DFT results

rhombohedral CsIBr6 [R-3, no. 148] | HSE06+BSE | median of the optical transition energies: 4.944 eV
orthorhombic nitrogen (N) [Immm, no. 71], external pressure of 4.5 GPa | r2SCAN+D3(BJ) | median of the optical transition energies: 10.99 eV
SbSeBr [P3m1] | TM | median of the optical transition energies: 3.670 eV
orthorhombic Sc3AlIn2F14 [Imm2, no. 44] | PBEsol | median of the optical transition energies: 8.198 eV | harmonic average of the effective mass of holes over crystal directions: 2.823 m₀
orthorhombic In3Al2As3Sb2 [Imm2, no. 44] | r2SCAN | median of the optical transition energies: 3.902 eV
tetragonal selenium trioxide (SeO3) [P-421c, no. 114] | SOGGA11 | median of the optical transition energies: 7.510 eV
beta-silver bismuth selenide, external pressure of 3 GPa | WC | median of the optical transition energies: 2.202 eV
tetragonal In2PbF4 [I4/mmm, no. 139] | rev-vdW-DF2 | median of the optical transition energies: 4.136 eV
α-gallium oxide, [11-20]–[1-100] shear strain: +6.75% | PBEsol | median of the optical transition energies: 9.355 eV | E(ε) − E(0): 14.30 meV atom⁻¹ | shearing stress: 6.917 GPa
orthorhombic selenium dioxide (SeO2) [Pmc21, no. 26], biaxially strained by +1.5% in the (100) plane, cell otherwise fixed | TASK | median of the optical transition energies: 8.243 eV
Ag3GeF7 [R3m] | PBEsol | median of the optical transition energies: 7.059 eV
ScSeCl [Pmmn] | r2SCAN+D3(BJ) | median of the optical transition energies: 5.190 eV